{"formula": "tetragonal (P42/nmc) HfO2 with Si on 6.25% of the cation sites", "case": "clamped to the polar phase's (001) plane at -1% biaxial strain, in its own lowest orientation, one quasi-random Hf30Si2O64 cell", "xc": "r2SCAN+rVV10", "remark": "not checked against measurements; the tetragonal cell is distorted, and is tetragonal only on average", "one third of the trace of the optical dielectric tensor": 4.63}
{"formula": "t-phase HfO2 (P42/nmc) with 6.25% Y (cation-site basis) and 1.56% compensating O vacancies (O-site basis)", "case": "zero external stress, random alloy modelled by one Hf30Y2O63 SQS", "xc": "r2SCAN+rVV10", "remark": "not checked against measurements", "one third of the trace of the optical dielectric tensor": 4.72}
{"formula": "polar orthorhombic (Pca21) HfO2 with Ce on 6.25% of the cation sites", "case": "stress-free, one quasi-random Hf30Ce2O64 cell", "xc": "HSE06", "remark": "not checked against measurements", "one third of the trace of the optical dielectric tensor": 4.49}
{"formula": "t-phase HfO2 (P42/nmc) with 6.25% Ca (cation-site basis) and 3.12% compensating O vacancies (O-site basis)", "case": "epitaxially strained to the (001) plane of the polar phase at -2% biaxial strain, in its own lowest-energy orientation, single Hf30Ca2O62 SQS", "xc": "LDA", "remark": "not checked against measurements; the tetragonal cell is distorted, and is tetragonal only on average", "one third of the trace of the optical dielectric tensor": 5.06}
{"formula": "Sn-substituted ZrO2 with the tetragonal P42/nmc structure and an Sn cation fraction of 3.12%", "case": "zero external stress, random alloy modelled by one Zr31SnO64 SQS", "xc": "LDA", "remark": "not checked against measurements", "one third of the trace of the optical dielectric tensor": 5.58}
{"formula": "Al,F-codoped monoclinic Hf0.5Zr0.5O2 (P21/c) with Al on 3.12% of cation sites and F on 1.56% of anion sites", "case": "zero external stress, random alloy modelled by one Zr16Hf15AlO63F SQS", "xc": "r2SCAN+rVV10", "remark": "not checked against measurements", "one third of the trace of the optical dielectric tensor": 4.66}
{"formula": "polar orthorhombic (Pca21) HfO2 with Bi on 12.5% of the cation sites and compensating vacancies on 3.12% of the O sites", "case": "stress-free, one quasi-random Hf28Bi4O62 cell", "xc": "r2SCAN+rVV10", "remark": "not checked against measurements", "one third of the trace of the optical dielectric tensor": 4.92}
{"formula": "Al–Si co-doped polar o-phase Hf0.5Zr0.5O2 (Pca2_1) with Al on 12.5% and Si on 6.25% of cation sites, compensated by vacancies on 3.12% of O sites", "case": "zero external stress, random alloy modelled by one Hf13Zr13Al4Si2O62 SQS", "xc": "r2SCAN", "remark": "not checked against measurements; the polar phase is strongly distorted", "one third of the trace of the optical dielectric tensor": 4.54}
{"formula": "monoclinic (P21/c) Hf0.5Zr0.5O2 with Lu on 12.5% of the cation sites and Nb on 12.5% of the cation sites", "case": "stress-free, one quasi-random Hf12Zr12Lu4Nb4O64 cell", "xc": "HSE06", "remark": "not checked against measurements", "one third of the trace of the optical dielectric tensor": 4.48}
{"formula": "tetragonal (P42/nmc) HfO2 with Y on 6.25% of the cation sites, compensating vacancies on 1.56% of the O sites and uncompensated vacancies on 1.56% of the O sites", "case": "stress-free, one quasi-random Hf30Y2O62 cell", "xc": "r2SCAN+rVV10", "remark": "not checked against measurements; the tetragonal cell is distorted, and is tetragonal only on average; the atoms moved further after the cell was relaxed, which leaves some stress", "one third of the trace of the optical dielectric tensor": 4.85}
{"formula": "monoclinic P21/c polymorph of ZrO2 doped with strontium (6.25% of metal sites, each cation plane normal to the polar phase's b axis filled before the adjacent one is started) and compensated by oxygen vacancies (3.12% of oxygen sites)", "case": "unstrained Zr30Sr2O62 supercell", "xc": "r2SCAN+rVV10", "remark": "not checked against measurements", "one third of the trace of the optical dielectric tensor": 4.78}
{"formula": "tetragonal (P42/nmc) ZrO2 with Ge on 12.5% of the cation sites, with the dopants filling adjacent cation planes in turn, normal to the polar phase's b axis", "case": "stress-free, Zr28Ge4O64 cell", "xc": "r2SCAN", "remark": "not checked against measurements", "one third of the trace of the optical dielectric tensor": 4.98}
{"formula": "ZrO2:(Y,Mo) in the polar Pca2₁ phase, on 12.5% and 6.25% of cation sites respectively", "case": "zero external stress, random alloy modelled by one Zr26Y4Mo2O64 SQS", "xc": "r2SCAN+rVV10", "remark": "not checked against measurements", "one third of the trace of the optical dielectric tensor": 5.10}
{"formula": "Ti-substituted HfO2 with the tetragonal P42/nmc structure and an Ti cation fraction of 12.5%", "case": "zero external stress, random alloy modelled by one Hf28Ti4O64 SQS", "xc": "r2SCAN", "remark": "not checked against measurements; the tetragonal cell is distorted, and is tetragonal only on average; the cell is held, and may deform if free", "one third of the trace of the optical dielectric tensor": 4.87}
{"formula": "polar orthorhombic (Pca21) HfO2 with Al on 3.12% of the cation sites and V on 3.12% of the cation sites", "case": "stress-free, one quasi-random Hf30AlVO64 cell", "xc": "r2SCAN+rVV10", "remark": "not checked against measurements", "one third of the trace of the optical dielectric tensor": 4.82}
{"formula": "tetragonal (P42/nmc) ZrO2 with N on 1.56% of the anion sites and F on 1.56% of the anion sites", "case": "unstrained Zr32O62NF supercell", "xc": "PBEsol", "remark": "not checked against measurements", "one third of the trace of the optical dielectric tensor": 5.60}
{"formula": "polar orthorhombic (Pca21) ZrO2 with In on 6.25% of the cation sites and Ta on 6.25% of the cation sites", "case": "stress-free, one quasi-random Zr28In2Ta2O64 cell", "xc": "r2SCAN+rVV10", "remark": "not checked against measurements", "one third of the trace of the optical dielectric tensor": 5.07}
{"formula": "P21/c monoclinic phase of ZrO2 with Ba dopants at 3.12% of cation sites and charge-neutralizing O vacancies at 1.56% of sites", "case": "zero external stress, random alloy modelled by one Zr31BaO63 SQS", "xc": "PBEsol", "remark": "not checked against measurements", "one third of the trace of the optical dielectric tensor": 5.28}
{"formula": "Tm-doped polar orthorhombic Hf0.5Zr0.5O2 (Pca2₁) with Tm on 18.8% of cation sites and charge-compensating vacancies on 4.69% of O sites", "case": "zero external stress, random alloy modelled by one Hf13Zr13Tm6O61 SQS", "xc": "r2SCAN+rVV10", "remark": "not checked against measurements; the polar phase is strongly distorted", "one third of the trace of the optical dielectric tensor": 4.67}
{"formula": "tetragonal HfO2 in P42/nmc with Mo at 6.25% of the cation sites and cation vacancies at 3.12% of the cation sites for charge neutrality", "case": "zero external stress, random alloy modelled by one Hf29Mo2O64 SQS", "xc": "LDA", "remark": "not checked against measurements; the tetragonal cell is distorted, and is tetragonal only on average", "one third of the trace of the optical dielectric tensor": 5.36}
{"formula": "aluminum and niobium co-doped HfO2, monoclinic P21/c polymorph, 6.25% and 6.25% of cation sites respectively", "case": "zero external stress, random alloy modelled by one Hf28Al2Nb2O64 SQS", "xc": "r2SCAN+rVV10", "remark": "not checked against measurements", "one third of the trace of the optical dielectric tensor": 4.63}
{"formula": "polar orthorhombic (Pca21) ZrO2 with Si on 6.25% of the cation sites", "case": "(111) film, -2% epitaxial strain, one Zr30Si2O64 SQS supercell", "xc": "r2SCAN", "remark": "not checked against measurements; the polar phase is strongly distorted", "one third of the trace of the optical dielectric tensor": 4.89}
{"formula": "polar orthorhombic (Pca21) HfO2 with Mg on 3.12% of the cation sites and compensating vacancies on 1.56% of the O sites", "case": "stress-free, one quasi-random Hf31MgO63 cell", "xc": "r2SCAN+rVV10", "remark": "not checked against measurements", "one third of the trace of the optical dielectric tensor": 4.66}
{"formula": "P21/c monoclinic phase of Hf0.5Zr0.5O2 with B dopants at 12.5% of cation sites and charge-neutralizing O vacancies at 3.12% of sites", "case": "zero external stress, random alloy modelled by one Hf14Zr14B4O62 SQS", "xc": "LDA", "remark": "not checked against measurements", "one third of the trace of the optical dielectric tensor": 4.79}
{"formula": "t-phase HfO2 (P42/nmc) with 6.25% Gd (cation-site basis) and 1.56% compensating O vacancies (O-site basis)", "case": "epitaxially strained to the (001) plane of the polar phase at +2% biaxial strain, in its own lowest-energy orientation, single Hf30Gd2O63 SQS", "xc": "PBEsol", "remark": "not checked against measurements; the tetragonal cell is distorted, and is tetragonal only on average", "one third of the trace of the optical dielectric tensor": 4.93}
{"formula": "Al–Sc co-doped polar o-phase ZrO2 (Pca2_1) with Al on 6.25% and Sc on 6.25% of cation sites, compensated by vacancies on 3.12% of O sites", "case": "zero external stress, random alloy modelled by one Zr28Al2Sc2O62 SQS", "xc": "PBEsol", "remark": "not checked against measurements; a more distorted form of the stress-free polar phase is lower", "one third of the trace of the optical dielectric tensor": 5.30}
{"formula": "La–Ge co-doped polar o-phase ZrO2 (Pca2_1) with La on 12.5% and Ge on 6.25% of cation sites, compensated by vacancies on 3.12% of O sites", "case": "zero external stress, random alloy modelled by one Zr26La4Ge2O62 SQS", "xc": "PBEsol", "remark": "not checked against measurements; the polar phase is strongly distorted; a more distorted form of the stress-free polar phase is lower", "one third of the trace of the optical dielectric tensor": 5.30}
{"formula": "t-phase Hf0.5Zr0.5O2 (P42/nmc) with 12.5% Sc (cation-site basis) and 3.12% compensating O vacancies (O-site basis)", "case": "zero external stress, random alloy modelled by one Hf14Zr14Sc4O62 SQS", "xc": "r2SCAN+rVV10", "remark": "not checked against measurements", "one third of the trace of the optical dielectric tensor": 4.87}
{"formula": "t-phase Hf0.5Zr0.5O2 (P42/nmc) with 6.25% Ga (cation-site basis) and 1.56% compensating O vacancies (O-site basis)", "case": "epitaxially strained to the (111) plane of the polar phase at +3% biaxial strain, in its own lowest-energy orientation, single Hf15Zr15Ga2O63 SQS", "xc": "LDA", "remark": "not checked against measurements; the tetragonal cell is distorted, and is tetragonal only on average", "one third of the trace of the optical dielectric tensor": 5.22}
{"formula": "t-phase (P42/nmc) ZrO2 with Gd and Ce dopants on 6.25% and 3.12% of the cation sites and compensating vacancies on 1.56% of the O sublattice", "case": "zero external stress, random alloy modelled by one Zr29Gd2CeO63 SQS", "xc": "PBEsol", "remark": "not checked against measurements", "one third of the trace of the optical dielectric tensor": 5.59}
{"formula": "t-phase Hf0.5Zr0.5O2 (P42/nmc) with 9.38% Ca (cation-site basis) and 4.69% compensating O vacancies (O-site basis)", "case": "zero external stress, random alloy modelled by one Zr15Hf14Ca3O61 SQS", "xc": "LDA", "remark": "not checked against measurements; the tetragonal cell is distorted, and is tetragonal only on average; nearer to cubic than to tetragonal", "one third of the trace of the optical dielectric tensor": 5.15}
{"formula": "tetragonal (P42/nmc) Hf0.5Zr0.5O2 with Ca on 3.12% of the cation sites and compensating vacancies on 1.56% of the O sites", "case": "clamped to the polar phase's (001) plane at -2% biaxial strain, in its own lowest orientation, one quasi-random Zr16Hf15CaO63 cell", "xc": "PBEsol", "remark": "not checked against measurements", "one third of the trace of the optical dielectric tensor": 5.32}